Q: What does BLYP give for HfGeSi2O8 (space group P3m1)?
A: The hole eff. mass (directional harmonic avg.) is 1.721 mₑ.

Q: What does PW91 give for Zn3HgS4 (space group P3m1) (+0.75% isotropic strain within the (0001) plane)?
A: The hole eff. mass (directional harmonic avg.) is 0.395 mₑ.

Task: estimate the mBJ result for PbSi2C3 (space group Imm2).
Answer: hole eff. mass (directional harmonic avg.) 0.828 mₑ

Q: What does r2SCAN give for α-Si3N4?
A: The hole eff. mass (directional harmonic avg.) is 1.369 mₑ.

Task: estimate the PBEsol result for Cr2AgNaF8 (space group Immm).
Answer: hole eff. mass (directional harmonic avg.) 2.121 mₑ and maximum local spin moment 2.317 Bohr magnetons

Task: estimate the PBE result for YVN2Br2 (space group R3m).
Answer: hole eff. mass (directional harmonic avg.) 1.790 mₑ

Q: What does r2SCAN give for AlInN2 (space group Cm) (uniaxial strain ε = +1.2% along [010])?
A: The hole eff. mass (directional harmonic avg.) is 0.527 mₑ, the strain energy Es is 1.337 meV atom⁻¹ and the σ (uniaxial, tension positive) is 2.745 GPa.

Task: estimate the LDA result for ZnNaCO3F (space group P-6m2) (P = 6 GPa) (remark: doubtful).
Answer: hole eff. mass (directional harmonic avg.) 2.490 mₑ

Task: estimate the vdW-DF-C09 result for Ga2Cu2S3Se (space group C2).
Answer: hole eff. mass (directional harmonic avg.) 0.297 mₑ

Q: What does PBE give for Zn2SnMgO4 (space group P3m1)?
A: The hole eff. mass (directional harmonic avg.) is 1.038 mₑ.

Task: estimate the AM05 result for Al2GaIn2P5 (space group Cm) (ε_biax = -3% in the (001) plane, all other strains zero).
Answer: hole eff. mass (directional harmonic avg.) 0.265 mₑ

Task: estimate the PBE result for GaIn2N3 (space group I4/mmm) (remark: doubtful: the gap is so narrow that the bands may be inverted).
Answer: hole eff. mass (directional harmonic avg.) 0.969 mₑ

Task: estimate the revPBE+D3(BJ) result for ZnMg5O6 (space group C2/m) (+1.5% isotropic strain within the (010) plane) (remark: doubtful).
Answer: hole eff. mass (directional harmonic avg.) 1.596 mₑ

Q: What does PBEsol give for Ag4FCl3 (space group P4/mmm) (ε_biax = +1% in the (110) plane, all other strains zero)?
A: The hole eff. mass (directional harmonic avg.) is 0.677 mₑ, the strain energy Es is 1.120 meV atom⁻¹ and the mean in-plane stress σ∥ (positive = tensile) is 1.157 GPa.

Q: What does GLLB-SC give for K2AgAlCl6 (space group Fm-3m) (remark: doubtful)?
A: The hole eff. mass (directional harmonic avg.) is 1.052 mₑ.

Q: What does r2SCAN+rVV10 give for SnHf2GeO8 (space group Immm) (-1.6% isotropic strain within the (001) plane)?
A: The hole eff. mass (directional harmonic avg.) is 1.625 mₑ, the strain energy Es is 13.14 meV atom⁻¹ and the mean in-plane stress σ∥ (positive = tensile) is -11.32 GPa.

Task: estimate the LDA result for Zr2GeSiO8 (space group I-4) (remark: doubtful).
Answer: hole eff. mass (directional harmonic avg.) 1.490 mₑ

Task: estimate the PBE result for LuGaO3 (space group I4/mcm) (remark: doubtful).
Answer: hole eff. mass (directional harmonic avg.) 2.005 mₑ

Q: What does WC give for InSc4N5 (space group C2/m)?
A: The hole eff. mass (directional harmonic avg.) is 0.490 mₑ.

Task: estimate the optB86b-vdW result for Al4Se3S (space group P3m1).
Answer: hole eff. mass (directional harmonic avg.) 0.453 mₑ

Q: What does LAK give for AlInO3 (space group R3c)?
A: The hole eff. mass (directional harmonic avg.) is 2.774 mₑ.

Q: What does TPSS give for GaAl2PAs2 (space group Imm2)?
A: The hole eff. mass (directional harmonic avg.) is 0.237 mₑ.

Q: What does LDA give for SnMg2SiO6 (space group Cm) (remark: doubtful)?
A: The hole eff. mass (directional harmonic avg.) is 3.578 mₑ.

Q: What does PBE give for Sn2InLiO6 (space group Pmm2) (remark: doubtful)?
A: The hole eff. mass (directional harmonic avg.) is 4.665 mₑ.